HISS gives a threefold-coordinated C atom with one dangling bond and three Si neighbours, near the interface between SiO₂ and the polar (0001) and (000-1) faces of 4H-SiC (model no. 2) (0.8 Å into the 4H-SiC from interface 2, the C face, (000-1), of 4H-SiC against SiO2, total charge 0, reaction: C• + H2 → C-H + H) (remark: one path at one site in one model; the same calculation in HSE06 missed its lab check) an ETS relative to neutral DB + H₂(g) of 0.95 eV, a final-state energy relative to the isolated neutral dangling bond and gas-phase H₂ of 0.71 eV and an E(separated products) − E(separated reactants) of 0.07 eV.